Calculated properties

We ran GGA-PBEsol on ScAl3O6 in P-3m1 and found that its E$_{form}$ is -3.15 eV per atom. We ran DFT-LDA on ZnS in P6$_3$mc (initially P63mc, polymorph 1) (remark: doubtful: it includes the strain energy of another functional's geometry) and found that its E$_{form}$ is -0.90 eV per atom. When ZnS (zinc blende, F-43m) is measured, the formation enthalpy is -49.2 kcal/mol (298 K). We ran rev-vdW-DF2 on PbMn$_2$GeO$_6$ in P4mm and found that its E$_{form}$ is -1.52 eV per atom. When a free-standing 2D crystal of ordered Hf$_{0.5}$Ti$_{0.5}$O$_3$ is calculated with MACE-MPA-0 (machine-learned potential), the E$_{form}$ is -2.33 eV per atom. We ran GGA-PBEsol on PtZnOSe in R3m and found that its E$_{form}$ is -0.44 eV per atom. When PbHfO2F2 in R3m is calculated with SevenNet-l3i5 (machine-learned potential), the E$_{form}$ is -2.84 eV per atom. We ran optB88-vdW on AgLiTa2S6 in Cmmm and found that its E$_{form}$ is -0.99 eV per atom. When ordered Sn$_{0.5}$Ge$_{0.5}$Pb$_4$ in R3m is calculated with rev-vdW-DF2, the E$_{form}$ is 0.26 eV per atom.